DFT results

| Formula | Space group | Case | Theory | Remark | Mean distance to the nearest neighbour [Å] | Distance between the film's outermost nuclei [Å] | Shortest distance between two atoms [Å] |
|---|---|---|---|---|---|---|---|
| selenium (Se) | Pbam, #55 | (110)-oriented surface, 18.1 Å film | PBEsol | doubtful: differences from other cells or methods may come from unequal k-meshes, smearings or other settings | 2.413 | 17.16 | 2.381 |
| silica (SiO2) | Cc, #9 | (010)-oriented surface, 13.1 Å film | r2SCAN | - | 1.581 | 11.67 | 1.528 |
| La2FeAlO6(11-20) surface | R-3, #148 | 8.3 Å film | PBE | not the ground state | 1.992 | 7.525 | 1.827 |
| Pt3NiSi4(010) surface | P2_1/m, #11 | 5.3 Å film | r2SCAN | - | 2.315 | 3.540 | 2.213 |